First-principles data

Task: estimate the r²SCAN result for Bi2O3 (space group P-421c).
Answer: D_calc 8.91 g/cc, decomposition energy (negative if stable) 8 meV atom⁻¹ and atomization energy per atom 3.89 eV per atom
Experimentally, Bi2O3 (P-421c) has a density of 9.14 g/cm³ (β, tetragonal). Experimentally, Bi2O3 (P21/c) has a cohesive energy of 1735.6 kJ/mol, or 3.5977 eV per atom (298.15 K, enthalpy of atomisation at 298 K).

Task: estimate the r²SCAN result for ZnIn7Ga2ON9 (space group Cm).
Answer: D_calc 6.68 g/cc, decomposition energy (negative if stable) 41 meV atom⁻¹ and atomization energy per atom 3.82 eV per atom

Q: What does r²SCAN give for Ba2SrPbMn3O10 (space group Cmc21)?
A: The D_calc is 6.50 g/cc, the decomposition energy (negative if stable) is 44 meV atom⁻¹ and the atomization energy per atom is 5.17 eV per atom.

Q: What does r2SCAN+D4 give for GeTe (space group Cmc21)?
A: The D_calc is 5.92 g/cc and the decomposition energy (negative if stable) is 35 meV atom⁻¹.
In experiments on GeTe (R3m), the density is 6.2 g/cm³.

Task: estimate the r2SCAN+rVV10 result for SiTeSe (space group I212121).
Answer: D_calc 4.41 g/cc, decomposition energy (negative if stable) 18 meV atom⁻¹ and atomization energy per atom 3.62 eV per atom

Task: estimate the r²SCAN result for NbMoN (space group P4/nmm).
Answer: D_calc 9.03 g/cc, decomposition energy (negative if stable) -4 meV atom⁻¹ and DOS at EF 0.27 per eV per atom

Task: estimate the r²SCAN result for BaZn3O4 (space group Cmc21).
Answer: D_calc 6.12 g/cc, decomposition energy (negative if stable) 34 meV atom⁻¹ and atomization energy per atom 4.14 eV per atom

Task: estimate the r2SCAN+rVV10 result for NbOCl2 (space group C2).
Answer: D_calc 3.71 g/cc, decomposition energy (negative if stable) -37 meV atom⁻¹ and atomization energy per atom 5.19 eV per atom

Task: estimate the r2SCAN+rVV10 result for Gd2MnIrB4 (space group P21/m).
Answer: D_calc 10.05 g/cc, decomposition energy (negative if stable) 68 meV atom⁻¹, atomization energy per atom 6.22 eV per atom and DOS at EF 0.33 per eV per atom

Q: What does r2SCAN+rVV10 give for HgIn2Te4 (space group P212121)?
A: The D_calc is 6.34 g/cc, the decomposition energy (negative if stable) is 9 meV atom⁻¹ and the atomization energy per atom is 2.66 eV per atom.
Measurements on HgIn2Te4 (phase not stated) find a density of 6.3 g/cm³.

Task: estimate the r²SCAN result for SrSnSb2 (space group I-42d).
Answer: D_calc 4.97 g/cc, decomposition energy (negative if stable) 146 meV atom⁻¹ and atomization energy per atom 2.99 eV per atom

Q: What does r²SCAN give for Mg2Cu2SnGe (space group P-4m2)?
A: The D_calc is 5.55 g/cc, the decomposition energy (negative if stable) is 47 meV atom⁻¹, the atomization energy per atom is 3.21 eV per atom and the DOS at EF is 0.34 per eV per atom.

Task: estimate the r²SCAN result for Mg5SiO4 (space group R-3m).
Answer: D_calc 3.27 g/cc, decomposition energy (negative if stable) 104 meV atom⁻¹, atomization energy per atom 4.76 eV per atom and DOS at EF 0.05 per eV per atom

Task: estimate the r²SCAN result for Mg2Hf(CN2)N2 (space group P-3m1).
Answer: D_calc 5.61 g/cc, decomposition energy (negative if stable) 13 meV atom⁻¹ and atomization energy per atom 5.77 eV per atom

Task: estimate the r2SCAN+U result for monoclinic Cu2O(SeO3).
Answer: D_calc 5.08 g/cc and decomposition energy (negative if stable) -3 meV atom⁻¹

Task: estimate the r²SCAN result for Ba4Fe4O11 (space group I4/mmm).
Answer: D_calc 6.28 g/cc, decomposition energy (negative if stable) 23 meV atom⁻¹ and atomization energy per atom 5.33 eV per atom

Q: What does r2SCAN+rVV10 give for TlScZr2Se6 (space group R-3)?
A: The D_calc is 4.96 g/cc, the decomposition energy (negative if stable) is 26 meV atom⁻¹ and the atomization energy per atom is 4.97 eV per atom.

Q: What does r²SCAN give for CaGaAl3ON4 (space group R3m)?
A: The D_calc is 3.87 g/cc, the decomposition energy (negative if stable) is 66 meV atom⁻¹ and the atomization energy per atom is 5.45 eV per atom.

Q: What does r²SCAN give for TlAuO2 (space group Imma)?
A: The D_calc is 11.14 g/cc, the decomposition energy (negative if stable) is 77 meV atom⁻¹, the atomization energy per atom is 3.26 eV per atom and the DOS at EF is 0.07 per eV per atom.

Q: What does r²SCAN give for CaCeN2 (space group I41/amd)?
A: The D_calc is 5.53 g/cc, the decomposition energy (negative if stable) is -143 meV atom⁻¹ and the atomization energy per atom is 5.43 eV per atom.

Q: What does r2SCAN+rVV10 give for Ag3AuIn2Ga2Te8 (space group P2)?
A: The D_calc is 6.27 g/cc, the decomposition energy (negative if stable) is 17 meV atom⁻¹ and the atomization energy per atom is 3.08 eV per atom.

Task: estimate the r²SCAN result for LiBa2ReN4 (space group P21/m).
Answer: D_calc 6.29 g/cc, decomposition energy (negative if stable) -133 meV atom⁻¹ and atomization energy per atom 5.02 eV per atom

Q: What does r²SCAN give for Ta2Zn3Al14Si (space group P4/mmm)?
A: The D_calc is 5.14 g/cc, the decomposition energy (negative if stable) is 114 meV atom⁻¹, the atomization energy per atom is 3.80 eV per atom and the DOS at EF is 0.33 per eV per atom.

Task: estimate the r2SCAN+rVV10 result for CaSn3Ge4Te8 (space group Cm).
Answer: D_calc 6.04 g/cc and atomization energy per atom 3.38 eV per atom